Calculated properties

Formula & Symmetry & Case & Functional & Result \\
\hline
NbS2 & - & As substituting for S in a sheet, 1 in 24 & r²SCAN+SOC & N(E) within ~0.4 eV of E$_{F}$ 0.341 states/eV per atom \\
BaIn$_{6}$AlGa & P4mm, tetragonal & - & DFT (r2SCAN) & N(E) within ~0.4 eV of E$_{F}$ 0.460 states/eV per atom; highest zone-center phonon frequency of the computed cell 252.0 cm⁻¹ \\